Calculated properties

CH3CNC adsorbate on Ru(10-15) / rev-vdW-DF2 / d_min(C–Ru), adsorbate C to surface Ru 2.01 Å / longest C-N bond length in the adsorbate 1.35 Å / length of the C–C bond in the adsorbed state 1.50 Å / carbon–hydrogen bond length in the adsorbate 1.10 Å